formula	symmetry	system	theory	remark	substitutional energy [eV]
SrCaAg3	Cmcm	Cd substituting for Ca, 1 in 6	PET-OMat-S (machine-learned potential)	-	0.53
TiS2	I41/amd	Fe substituting for Ti, 1 in 8	LDA	-	3.37
zinc-blende GaAs	-	Ga-site Sb (Sb_Ga), 1 out of 16	r²SCAN	-	2.79
Y6RhZn	C2/m	Ag substituting for Zn, 1 in 4	PBEsol	-	0.09
Al₈NiSc₂	P4/mmm, no. 123	Sc-site Ti (Ti_Sc), 1 out of 8	PBEsol	-	0.44
2H-WS2	P63/mmc	Mn substituting for W, 1 in 8	r²SCAN+rVV10	-	1.98
In₃Pd₄	R3̄, no. 148	In-site Sn (Sn_In), 1 out of 12	HSE06	-	0.05
SiSe2	P21/c	Cr substituting for Si (site 1 of 2), 1 in 8	r²SCAN+D3(BJ)	-	0.66
TiS₃	P2₁/m, no. 11	S-site Rh (Rh_S) (site 2 of 3), 1 out of 24	rVV10	-	1.72
4Hb-TaSe2	P63/mmc	Sc substituting for Ta (site 1 of 2), 1 in 16	LDA	doubtful: it includes the strain energy of another functional's geometry	-1.70
Zn₃La₂Ca	P4/mmm, no. 123	Zn-site Cd (Cd_Zn) (next to 4 Ca and 4 La), 1 out of 12	r²SCAN	-	-0.18
alpha-Li₂O	-	Li-site Fe (Fe_Li), 1 out of 32	r²SCAN	-	4.37
In₃Ir₂Ti₃	P6̄2m, no. 189	Ti-site Nb (Nb_Ti), 1 out of 9	MACE-MPA-0 (machine-learned potential)	-	0.70
Sn₂Te₃	R3̄m, no. 166	Te-site Se (Se_Te) (3-fold site), 1 out of 21	r²SCAN	doubtful: it includes the strain energy of another functional's geometry	-0.24
NaCl-type InTe	-	Te-site S (S_Te), 1 out of 16	SevenNet-0 (machine-learned potential)	-	-0.14
CsHIF7	P-1	Tl substituting for Cs, 1 in 4	r²SCAN	-	2.58
SnSi₅C₆	P4̄m2, no. 115	Sn-site Ga (Ga_Sn), 1 out of 4	r²SCAN	-	-0.81
CuPt₂Mo₄Nb	P4̄m2, no. 115	Cu-site Ag (Ag_Cu), 1 out of 4	r²SCAN+rVV10	doubtful: it includes the strain energy of another functional's geometry	0.85
VTi3C3N	R3m	As substituting for N, 1 in 4	TM	doubtful: it includes the strain energy of another functional's geometry	4.90
Ta2PdS6	C2/m	Ir substituting for Ta, 1 in 6	PET-OMat-S (machine-learned potential)	doubtful: it includes the strain energy of another functional's geometry	3.65
RhSn	P-3m1	Cu substituting for Rh, 1 in 18	PBEsol	-	0.69
Rh₂MnTi₃	P4/mmm, no. 123	Ti-site Mo (Mo_Ti) (14-fold site), 1 out of 12	MS-PBEl	doubtful: it includes the strain energy of another functional's geometry	1.66
Ag2CdGeS4	Pna21	Zn substituting for Cd, 1 in 4	r²SCAN+SOC	-	-0.24
La5CuBi3	P63/mcm	Ag substituting for Cu, 1 in 4	r²SCAN	-	-0.33
Al₂Ta₃C	P4₁32, no. 213	C-site S (S_C), 1 out of 4	HSE06	doubtful: it includes the strain energy of another functional's geometry	0.69
Cs₄Au₂AsBi	Amm2, no. 38	Bi-site Sb (Sb_Bi), 1 out of 4	SOGGA	doubtful: it includes the strain energy of another functional's geometry	-0.31
TiZrBa₂O₆	Fm3̄m, no. 225	Zr-site Nb (Nb_Zr), 1 out of 4	PBEsol	doubtful	1.96
SnGe₅Si₂	P3m1, no. 156	Si-site Ga (Ga_Si) (site 4 of 4), 1 out of 12	r²SCAN	-	-0.32
cubic NbBaO₃	-	Nb-site Cd (Cd_Nb), 1 out of 8	MACE-MPA-0 (machine-learned potential)	-	2.58
CuAg₂NiO₄	P2/m, no. 10	Ni-site Fe (Fe_Ni), 1 out of 4	HSE06	doubtful	-1.37
NiAs-type TiSe	-	Ti-site Pt (Pt_Ti), 1 out of 18	r²SCAN+SOC	doubtful: it includes the strain energy of another functional's geometry	2.59
HfSb₂	I4/mcm, no. 140	Hf-site Ti (Ti_Hf), 1 out of 8	r²SCAN	-	0.17